When Ni3AgIn4 (P4/mmm, no. 123) (P4/mmm configuration, 50% heteroatomic pairs) is calculated with PBEsol, the theoretical energy band gap is 0.00 eV.

We ran HSE06 on Zn6S5Se (P31m, no. 157) and found that its theoretical energy band gap is 3.25 eV.

When CoNiAg (P3m1, no. 156) (lattice fixed to that of CoNiCu) is calculated with PBEsol+DMFT, the theoretical energy band gap is 0.00 eV.

When CH4N2Se (P2_12_12, no. 18) (pressurized to 1 GPa) is calculated with DD-r²SCANH, the theoretical energy band gap is 4.87 eV.

We ran r2SCAN on HfZr7C4As (R3m, no. 160) and found that its theoretical energy band gap is 0.00 eV.

We ran r2SCAN on MgCd2Hg2Te5 (I-4m2, no. 119) (under uniaxial strain of +2% in the [001] direction, other dimensions fixed) and found that its theoretical energy band gap is 0.55 eV.

When Ir7Hg (Fm-3m, no. 225) (lattice fixed to that of Ir7In) is calculated with HSE06, the theoretical energy band gap is 0.00 eV.

When AlB2 (P6/mmm, no. 191) (under uniaxial strain of +3% in the [11-20] direction, other dimensions fixed) is calculated with r²SCAN+rVV10, the theoretical energy band gap is 0.00 eV.